Computed values

According to r2SCAN+rVV10, an O adatom on Ta(100) has a closest Ta separation at the energetically most favourable adsorption site of 2.26 Å, an adatom z coordinate at its ground-state site, with the clean surface's topmost atom at z = 0 of 0.61 Å, a Bader charge q in the most favorable site of -1.36 e and a magnitude of the Hirshfeld atomic spin population N↑ − N↓ of the adatom at the minimum-energy site of 0.00 μB.